First-principles data

[GAM] Ag5Cu2 (C2/m): density of states within about 0.4 eV of the Fermi level = 0.283 states/eV per atom
[PBEsol] rhombohedral Mg3Zn8Al (R3m), Ca atom occupying a Mg lattice site (CaMg) (next to 1 Al, 3 Mg and 12 Zn), 8.33% Ca substitution (remark: doubtful): density of states within about 0.4 eV of the Fermi level = 0.292 states/eV per atom
[r²SCAN+SOC] monoclinic La2Pt2Ge3 (P21/m), Ca atom occupying a La lattice site (CaLa) (9-fold site), 1 of 8 replaced: density of states within about 0.4 eV of the Fermi level = 0.382 states/eV per atom
[r²SCAN-L] cubic Ti3Sn (Pm-3m), Hf atom occupying a Sn lattice site (HfSn), 1 of 8 replaced: density of states within about 0.4 eV of the Fermi level = 1.402 states/eV per atom
[r2SCAN] tetragonal Nb4Sn3 (I4/mmm), neutral Sn-on-Nb antisite (SnNb) (14-fold site), 35 atoms per supercell: density of states within about 0.4 eV of the Fermi level = 0.502 states/eV per atom
[N12] delta-Sb2Te, In atom occupying a Sb lattice site (InSb) (site 2 of 3), 1 of 24 replaced: density of states within about 0.4 eV of the Fermi level = 0.197 states/eV per atom
[HSE06] tetragonal MgIrZn2 (I4/mmm): density of states within about 0.4 eV of the Fermi level = 0.290 states/eV per atom
[PBEsol] orthorhombic CrRu2 (Pnma): density of states within about 0.4 eV of the Fermi level = 0.864 states/eV per atom
[HSE06] hexagonal Ni2Ge (P63/mmc), Al atom occupying a Ni lattice site (AlNi) (14-fold site), 4.17% Al substitution: density of states within about 0.4 eV of the Fermi level = 0.362 states/eV per atom
[PBEsol] hexagonal HfFePd6 (P63/mmc), neutral vacancy on the Pd sublattice (VPd) (site 2 of 2), 32 atoms per supercell: density of states within about 0.4 eV of the Fermi level = 0.593 states/eV per atom, spin polarisation near the Fermi level = -29.71 %, net spin moment of the cell = 16.17 μB, largest spin moment on one atom = 3.403 μB
[LDA] orthorhombic CoCuPt2NiAl5 (Amm2): density of states within about 0.4 eV of the Fermi level = 0.420 states/eV per atom, largest spin moment on one atom = 0.094 μB
[MS-PBEl] orthorhombic WTiO4 (Pmc21): density of states within about 0.4 eV of the Fermi level = 0.437 states/eV per atom
[r2SCAN] monoclinic V2Se3 (C2/m), neutral vacancy on the Se sublattice (v(Se)) (site 1 of 3), 30 atoms per supercell (remark: doubtful): density of states within about 0.4 eV of the Fermi level = 0.429 states/eV per atom, spin polarisation near the Fermi level = -0.01 %, net spin moment of the cell = 7.884 μB, largest spin moment on one atom = 2.011 μB
[r²SCAN+SOC] trigonal Sc2Pd3Al (P-3m1), neutral Al-on-Pd antisite (AlPd) (next to 1 Al, 6 Pd and 7 Sc), 48 atoms per supercell: density of states within about 0.4 eV of the Fermi level = 0.508 states/eV per atom
[PBEsol] tetragonal Ru3Pt2 (I4/mmm): density of states within about 0.4 eV of the Fermi level = 1.074 states/eV per atom
[rMS-RPBEl] cubic Cs2PbPdCl6 (Fm-3m), Pt atom occupying a Pd lattice site (PtPd), 1 of 4 replaced: density of states within about 0.4 eV of the Fermi level = 0.363 states/eV per atom